Simulation summary

At the PET-MAD-S 1.6 (machine-learned potential) level, SnPb4Se5S in C2/m, no. 12 (remark: doubtful: the cell and its end members may not have kept one structure) shows an excess enthalpy over a mechanical mixture of C2/m Sn5Se5S and C2/m Pb5Se5S of 0.336 meV/atom.